Calculated properties

At the DFT (PBE) level, the (110) surface of TiNbGe4 (F222, no. 22) (6.5 Å film) shows a work function of 4.47 eV.

At the DFT (r2SCAN) level, a (110)-cut slab of niobium (about 12 Å thick) shows a work function of 4.62 eV.

At the DFT (PBE) level, the (100) surface of lanthanum nickel borocarbide (I4/mmm, no. 139) (7.6 Å film) shows a work function of 3.74 eV.

According to PBE+D3(BJ), a 2D form of HfZrTiSe6 (Cm, no. 8) (1 layer) (remark: doubtful) has a work function of 5.26 eV.

According to DFT (PBE), the (10-10) surface of Hf2S (P63/mmc) (5.9 Å film) has a work function of 3.96 eV.

At the PW91 level, the (111) surface of beta-cobalt (4.0 Å film) shows a work function of 5.08 eV. As measured, Co (fcc, Fm-3m) has a work function of 5 eV.

At the DFT (r2SCAN) level, the (11-20) surface of alpha-NiS (P63/mmc) (8.5 Å film) shows a work function of 5.13 eV.

According to DFT (PBEsol), the (11-20) surface of ordered Ga0.5Al0.5Sb (R3m, no. 160) (6.5 Å film) has a work function of 4.83 eV.